PBEsol predicts that a neutral V(Sr) center in BaSrSi (space group #62) (24-atom supercell) (remark: doubtful: the moment doesn't fit the electron count, so bands are partly filled on this k-mesh) has a total magnetization of the cell of 1.131 μB and a highest spin moment of any atom of 0.176 μB.
HSE06 predicts that a Pb(Al) center in Ga3AlBAs5 (space group #44) (1 out of 5) (remark: doubtful: the k-mesh, or the interpolation on it, may be too coarse) has a calculated largest energy gap near the Fermi level of 1.083 eV.
LDA gives Ta11CdS24 (space group P-62m) an electronic density of states near the Fermi level (within about 0.4 eV) of 0.484 states/eV per atom.
HISS gives the (010) facet of Bi3TeSe3 (space group #11) (8.1 Å thick film) a calculated bandgap of 1.00 eV.
HSE06 predicts that the (11-20) surface of Y4PtZn2Al (space group R-3m) (7.5 Å film) (remark: doubtful: it includes the strain energy of another functional's geometry) has a surface energy γ of 1.13 J/m2.
PBEsol gives a slab cut parallel to the (100) plane of Zr2Co2Sn (thickness ≈ 11 Å, indices referred to the ordered cell) an electronic density of states near the Fermi level (within about 0.2 eV) of 0.731 states/eV per atom.
GW (G₀W₀@HSE06) gives N substituting for P in Mg2Sn2PAs3 (space group C2) (1 in 4) a calculated largest energy gap near the Fermi level of 1.169 eV and a calculated energy gap between occupied and unoccupied states of 1.169 eV.
r²SCAN predicts that the (10-10) surface of Sc3IrGa5 (space group P-62m) (22.8 Å film) has an electronic density of states near the Fermi level (within about 0.2 eV) of 0.433 states/eV per atom.
r²SCAN predicts that a neutral V(Au) center in Sc3AuO (space group #140) (30-atom supercell) has an average outward displacement of the defect's nearest neighbors of -0.063 angstrom and a maximum change in position of a host atom of 0.130 angstrom.
optB88-vdW predicts that LaFeAl2O6 (space group #146) (remark: not the ground state) has a highest spin moment of any atom of 4.007 μB.
PBEsol gives Sc2CoSnO6 (space group #146) (remark: doubtful) a calculated largest energy gap near the Fermi level of 0.762 eV.
r²SCAN gives a two-dimensional (2D) nanosheet of W2Mo3S2Se8 a calculated largest energy gap near the Fermi level of 1.579 eV and a calculated energy gap between occupied and unoccupied states of 1.579 eV.